bond-breaking step that turns adsorbed Al(CH₃)₂Cl₂ into adsorbed Al(CH₃)₂Cl plus chlorine adatom on Al/Co-terminated CoAl(110) / optB88-vdW//rev-vdW-DF2 (remark: this method puts whole depositions too far uphill; a bond is so stretched that an adsorbate may be little more than its pieces; a pose with a barely broken bond is lower) / reaction energy (each species adsorbed separately) 0.08 eV
a-Si₃N₄ slab terminated by NH₂ (4.3 nm⁻²) and NH (4.3 nm⁻²), reaction N-H* + Hf(MeCp)2Me(OMe) → N-Hf(MeCp)2Me* + MeOH (Hf(MeCp)2Me(OMe) = methoxo(methyl)bis(methylcyclopentadienyl)hafnium) at a full inhibitor layer of acetic acid (bound by AcOH + NH2* → C2H3O2* + NH3; 4.3 per nm²), less one molecule per cell,, 1.16 nm² supercell / r2SCAN+rVV10 (remark: a spectator ligand has slipped on or left its metal; one patch of a glass that a learned potential made; the slab has a lower form) / reacting H-O distance at the transition state 1.10 Å / reacting Hf-N distance at the transition state 2.44 Å / reacting N-H distance at the transition state 1.47 Å / reacting Hf-O distance at the transition state 2.11 Å
H_i in low-density a-InGaZnO₄ (ρ = 5.24 g/cm³), charge state -1, H forms a hydroxyl on an O with two In neighbours (2.22, 2.30 Å), nearest other O 1.91 Å from H / r²SCAN (remark: a learned potential made the glass; this method's wavenumbers just missed their lab check) / harmonic O-H stretch wavenumber 3358 cm-1 / O-H bond length 0.985 Å / Bader charge of H 0.60 e
methylated a-SiO₂ representing SiOCH, with surface densities of 2.8 nm⁻² for Si-CH₃ and 1.4 nm⁻² for OH, (2,4-dimethylpentadienyl)(ethylcyclopentadienyl)ruthenium adsorbed on a full inhibitor layer of (dimethylamino)trimethylsilane (bound by SiMe3(NMe2) + H* → SiC3H9* + C2H7N; 0.7 per nm²), 1.45 nm² supercell / transition-state theory on optB88-vdW//r2SCAN+rVV10 (remark: not checked against measurements; one patch of a glass that a learned potential made; the slab may have a lower form; with estimated vibrations) / log10 of the rate constant of molecular desorption in s⁻¹ (150 °C) 9.3 / log10 of the rate constant of molecular desorption in s⁻¹ (250 °C) 11.2 / log10 of the rate constant of molecular desorption in s⁻¹ (350 °C) 12.4
oxidation of the Ge–H bond in the Ge cluster model Ge(GeH₃)₃-H by H₂O₂ in aqueous solution, extra explicit H2O: 3, etchant: 1 mol/L, mechanism: one-step oxidation / LC-ωPBE-D3(BJ)/SMD//B3LYP-D4 (remark: this method missed its lab check; the change with temperature is unreliable; B3LYP-D4 and ωB97M-V disagree, so the saddle may be misplaced; ωB97M-V's barriers for Ge and SiGe are far above those from measured etch rates) / log10 of the Eyring rate per bond in s⁻¹ (80 °C, 1 mol/L of etchant) -14.2
rearranged configuration of the OH-covered amorphous Al₂O₃ surface after exchange of 5.4 OH groups per nm² for Cl, 1.11 nm² surface cell / HSE06//r2SCAN+rVV10 (remark: a rebuilt layer, which a real surface needn't reach; one patch of a glass that a learned potential made) / shift of the vacuum level from the unmodified surface (against the potential deep in the slab) 2.86 eV
elementary step BN(CH₃)₂* + * → N(CH₃)₂* + B* on Mo(110) / RPBE//rev-vdW-DF2 (remark: not checked against measurements) / reaction energy (each species adsorbed separately) 0.63 eV
gas-phase ZrCl₄ fragmenting into ZrCl₃ and atomic chlorine / B2GP-PLYP-D3(BJ)//ωB97X-D3(BJ) (remark: not checked against measurements) / bond dissociation energy at 0 K 4.94 eV
3R-moly disulfide, Ta in an interstitial position, each chemical potential set to the energy per atom of the pure element / rev-vdW-DF2 with HSE06 band edges (remark: a lower state may be missing; not checked against measurements) / formation energy with Fermi level in mid gap 2.77 eV / most stable charge with Fermi level in mid gap 1 e
gallium zinc oxide (amorphous, 1 Ga per 1 Zn), Ga atom (neighbours O at 1.81, 1.84, 1.84 and 1.87 Å; nearest metal Ga at 3.00 Å; 4.94 Å from the defect) at an O vacancy (charge +1; the missing O was bonded to 2 Ga and 1 Zn; nearest metals Ga at 1.8 Å, Zn at 2.5 Å, Ga at 2.7 Å, Zn at 3.6 Å and Ga at 3.7 Å) / LAK on r2SCAN geometries (remark: a learned potential made the glass; this form is never the stable one in HSE06) / net s spin on the atom (in its PAW sphere) 0.003 electrons / net p spin on the atom (in its PAW sphere) 0.004 electrons / net d spin on the atom (in its PAW sphere) 0.001 electrons
amorphous InGaZnO_x (In/Ga/Zn molar ratio 1/1/2), Ga atom (neighbours O at 1.81, 1.83 and 1.87 Å; nearest metal Zn at 2.77 Å; 1.87 Å from the defect) with the most spin in its sphere at an O vacancy (charge +1; the missing O was bonded to 1 In, 1 Ga and 2 Zn; nearest metals Ga at 1.9 Å, Zn at 1.9 Å, In at 2.1 Å, Zn at 2.4 Å and In at 3.3 Å) / r²SCAN (remark: a learned potential made the glass; it may ionize in a larger cell; this form is never the stable one in HSE06) / net s spin on the atom (in its PAW sphere) 0.053 electrons / net p spin on the atom (in its PAW sphere) 0.075 electrons / net d spin on the atom (in its PAW sphere) 0.013 electrons
a-Ta₂O₅ (4.7 OH/nm²), MoO2Cl2 adsorbed on a full inhibitor layer of bis(dimethylamino)dimethylsilane (bound by SiMe2(NMe2)2 + H* → SiC4H12N* + C2H7N; 3.1 per nm²), less one molecule per cell,, 1.27 nm² supercell, gas pressure 10 Pa / transition-state theory on rev-vdW-DF2//r2SCAN+rVV10 (remark: not checked against measurements; a better pose may have been missed; one patch of a glass that a learned potential made; the slab has a lower form; with estimated vibrations) / log10 of the equilibrium fractional coverage by the intact molecule, ignoring reactions (400 °C) -10.4